- S vacancy in free-standing puckered monolayer GeS: r2SCAN+rVV10+SOC (remark: such values missed their lab check) transition level ε(0/1+) measured from the VBM 0.04 eV, transition level ε(0/1+) measured down from the CBM 1.92 eV, charge-state transition energy E(+1/0) on the absolute vacuum scale -5.30 eV, transition level ε(1-/0) measured from the VBM 1.75 eV, transition level ε(1-/0) measured down from the CBM 0.21 eV, charge-state transition energy E(0/-1) on the absolute vacuum scale -3.59 eV
- BiPh3 adsorbed on α-cristobalite SiO2(101) with 4.9 single silanols per nm², coverage 0.61 per nm², intact: ωB97M-V//r2SCAN+rVV10 (remark: the same calculation in r2SCAN+rVV10 missed its lab check) ΔE_ads (negative means binding) -1.18 eV
- hydroxylated m-ZrO2(-111) surface (4.5 bridging OH/nm²), reaction O-H* + Hf(NMe2)4 → O-Hf(NMe2)3* + HNMe2 (Hf(NMe2)4 = tetrakis(dimethylamido)hafnium) at a full inhibitor layer of butanal (bound by butanal + H* → C4H9O*; 3.0 per nm²), 1.33 nm² of surface per supercell: optB88-vdW//r2SCAN+rVV10 (remark: not checked against measurements; the separated products may be too high) overall energy change of reaction from isolated reactants to isolated products -1.02 eV
- polar orthorhombic Hf0.5Zr0.5O2 (space group 29) with cation-site Sc at 6.25% and compensating O vacancies on 1.56% of the O sublattice, (001) film, 0% biaxial strain, Hf15Zr15Sc2O63 SQS cell, single domain, axis 1 = long axis, axis 3 ∥ P (fluorite reference): DFT (LDA) (remark: not checked against measurements) piezoelectric stress constant e33 -1.43 C/m2, piezoelectric stress constant e31 -0.95 C/m2, piezoelectric stress constant e32 -1.40 C/m2, piezoelectric stress constant e15 -0.13 C/m2, piezoelectric stress constant e24 0.73 C/m2
- N2H4/cubic TaN(100) adsorption system (bare surface, distorted), adsorbed as the whole molecule, 0.65 per square nanometre: RPBE (remark: the same calculation in r2SCAN+rVV10 missed its lab check; the thin slab distorts; the surface is metastable, as it has a lower form) ΔE_ads (negative means binding) -0.82 eV
- magnesia (space group Fm-3m), Cu interstitial defect, in the energetically most favorable arrangement on its migration route: DFT-HSE06 (remark: not checked against measurements) relaxation volume in charge state +1 with the Fermi level at the valence band maximum 20.6 Å^3, relaxation volume of the defect with charge +1, electron chemical potential at the CBM 30.9 Å^3
- added Ti atom in a-Ru70Ta30, inserted into the largest voids, then relaxed, average over sites: DFT-r2SCAN (remark: a learned potential made the glass) Ti Bader charge in the transition state for the lowest-barrier migration hop 1.28 e, QTAIM atomic volume of Ti at the saddle point of the hop with the smallest migration barrier 9.7 Å^3, μ(Ti) at the saddle point, lowest-barrier hop 0.0 μ_B, NN distance of Ti (saddle point, lowest-barrier hop) 2.39 Å
- Bi_6 cluster on monolayer WSe2, not reacted with the substrate: DFT-PBEsol (remark: the same calculation in r2SCAN+rVV10 missed its lab check) energy of the heaped or upright form less the flat-lying form -2.22 eV
- Ru(10-15): cyclo[C(CC)CHCHCHCHCH]* → cyclo[C(CC)CCHCHCHCH]* + H*: r2SCAN+rVV10//rev-vdW-DF2 (remark: not checked against measurements) ΔE of reaction with adsorbates at infinite separation -0.02 eV
- solid Ta(C5H15N2Si)2(C7H7)(NtBu) (C5H15N2Si has SMILES CN(C)[N-][Si](C)(C)C, C7H7 has SMILES [CH2-]c1ccccc1), molecular crystal in the P21/c structure, primitive cell of 4 formula units: rev-vdW-DF2 mean Ta-N bond length 2.100 Å, mean Ta-C bond length 2.237 Å, closest intermolecular C···H contact 2.74 Å, minimum intermolecular H–H distance 2.22 Å, minimum intermolecular C–C distance 3.58 Å
- Cu(111) with adsorbed O3 and no other surface species or termination layer, adsorbed as the whole molecule, 1.14 per square nanometre: rev-vdW-DF2 (remark: at best metastable, as a reacted form is lower in r2SCAN+rVV10) shortest adsorbate–surface O–Cu distance 1.96 Å
- Si2H6/Si0.5Ge0.5(100)-p(2×2), bare surface, buckled dimers, coverage 0.82 per nm², reacted: split into SiH3 (on Si) and SiH3 (on Ge), 1 Si-Si bond opened: r2SCAN+rVV10 (remark: this method missed its lab check; one random arrangement of the alloy; other products may be lower) reactive adsorption energy from the gas (negative if exothermic) -2.20 eV